{"compound": "Cr3Si-type PtTi₃", "method": "PET-OMAD-S (machine-learned potential)", "remark": "without LO-TO splitting", "maximum zone-center phonon frequency (no LO-TO splitting) [cm^-1]": 312}
{"compound": "InTi₂N", "space_group": "P6₃/mmc, hexagonal", "method": "PW91", "remark": "doubtful: it includes the strain energy of another functional's geometry", "ΔE_f [eV/atom]": -1.2}